Compound  Symmetry  Case  Functional  Result
GaZn2Ca2  C2/m  -  r²SCAN  width of the hyperbolic region 0.00 eV; mean imaginary dielectric constant ε₂ due to interband transitions at wavelengths of 800 to 2500 nm 34
Au2La2Si3  Cmcm  -  r²SCAN  electronic density of states N(E_F) with SO coupling 0.24 per eV per atom
CuLiI2  I-42d  -  r²SCAN+rVV10  ΔH_f -0.75 eV atom⁻¹
cubic Laves phase Ru2Pu  -  ruthenium-99 Mössbauer spectra  r²SCAN  Ru IS vs. Ru metal 0.16 mm/s; quadrupolar coupling constant at the Ru nucleus -0.64 mm/s; EFG V_zz (Ru) -8.22 ×10²¹ V/m²; Ru quadrupolar asymmetry parameter η_Q 0.00
TlS2AtO8  C2/m  -  r²SCAN shifted to the HSE06 gap  index of refraction at 589 nm approximately perpendicular to the bc-plane 1.65; n_b(589 nm) 1.91; refractive index n for 589 nm light polarised at 5° to the c axis 1.95
FeNi5Al6  Cmmm  -  r²SCAN  Fe 3d contribution to N(E_F) in states per eV per Fe atom 0.62; Ni 3d contribution to N(E_F) in states per eV per Ni atom 0.38; Al 3p contribution to N(E_F) in states per eV per Al atom 0.20
Al5PtFe4  P4/mmm  -  r²SCAN  resistivity × MFP, worst axis 49.2 ×10⁻¹⁶ Ω m²
Zn2AgFe  P4/mmm  -  r²SCAN  net magnetic moment μ 0.00 μ_B/atom
Cu2IrY2  C2/c  -  r²SCAN  average Bader charge of Y 1.62 e; average Bader charge of Ir -2.01 e; average Bader charge of Cu -0.61 e
AlPdNaF6  P-31c  -  r²SCAN  net magnetic moment μ 0.22 μ_B/atom
TiFeF6  P-1  -  r²SCAN+U  C11 38.2 GPa; C12 -13.3 GPa; C13 14.6 GPa; C22 38.8 GPa; C23 19.4 GPa; C33 63.1 GPa
U2CrSrN5  Immm  -  r²SCAN shifted to the HSE06 gap  calculated onset–gap separation (E_onset − E_gap) 0.26 eV; direct absorption edge (α = 10 μm⁻¹) 1.72 eV; direct absorption coefficient at 589 nm 30 per μm; limiting efficiency of a 0.5-micrometre-thick solar cell based on the direct absorption spectrum 23.6 %
Fr2(OH)Br  P21/m  -  r²SCAN+rVV10  EFG V_zz (O) 14.4 ×10²¹ V/m²; O quadrupolar asymmetry parameter η_Q 0.05; magnitude of the O quadrupole coupling constant 8.93 MHz; frequency of the uppermost O NQR line 2.68 MHz; EFG V_zz (H) 4.58 ×10²¹ V/m²; H quadrupolar asymmetry parameter η_Q 0.00
Au4Cs7F  C2/m  -  r²SCAN  total spin moment (SOC included) 0.80 μB per formula unit
SrPbMn2Cl8  I-4m2  -  r²SCAN+U+rVV10  minimum Mn–Cl interatomic distance 2.35 Å; minimum Pb–Cl interatomic distance 2.92 Å; minimum Sr–Cl interatomic distance 2.92 Å
CeNa3I4Br2  C2  -  r²SCAN+U  depth of the other spin channel's band edge below the valence band maximum 0.55 eV; absolute difference between majority- and minority-spin CBM energies 0.87 eV
V2KBr6  C2/m  -  r²SCAN+U+rVV10  magnetic polarization J 0.21 T; spin polarization ratio at the Fermi level 100 %
PaBa2K3O6  C2/m  -  r²SCAN shifted to the HSE06 gap  refractive index at 589 nm normal to the ab plane 1.78; refractive index along the a axis at 589 nm 1.84; n_b(589 nm) 1.85
CoAg3F6  Immm  -  r²SCAN+U  ΔH_f -1.50 eV atom⁻¹
Be13Nd  Fm-3c  -  r²SCAN  volume 9.8 Å³ per atom
MnF4  P21/c  -  r²SCAN+U+rVV10  largest sphere-integrated spin magnetic moment 2.35 μ_B; energy of the lowest competing magnetic order relative to the lowest altermagnetic order -0.2 meV per magnetic atom
Ba3AlGe3  Imm2  -  r²SCAN  EFG V_zz (Al) -0.76 ×10²¹ V/m²; Al quadrupolar asymmetry parameter η_Q 0.98; magnitude of the Al quadrupole coupling constant 2.68 MHz; frequency of the uppermost Al NQR line 0.712 MHz
Ga2RuZr  P2_1/m  -  r²SCAN  Bader volume averaged over Zr sites 14.5 Å^3; Bader volume averaged over Ru sites 19.9 Å^3; Bader volume averaged over Ga sites 15.8 Å^3
Al2Ca3Si4  C2/m  -  r²SCAN  G-modulus 40.6 GPa; E 99.3 GPa; ν 0.22; density 2.48 g/cm3; inverse volume compressibility 57.3 GPa; elastic anisotropy (universal index) 0.94